First-principles data

- Ca2Rh2Ag (Immm): optB88-vdW (remark: doubtful: it includes the strain energy of another functional's geometry) E_f -0.40 eV atom⁻¹
- TaSiP2 (Amm2): DFT-PBEsol E_f -0.41 eV atom⁻¹
- K3Cu3As2 (R-3m): r2SCAN+rVV10 E_f -0.38 eV atom⁻¹
- Sr2AlNbO6 (Fm-3m): OFR2 E_f -3.13 eV atom⁻¹